First-principles data

NaBaCeAsO₆ in F-43m, cubic; HSE06; calculated minimum vertical band gap 3.687 eV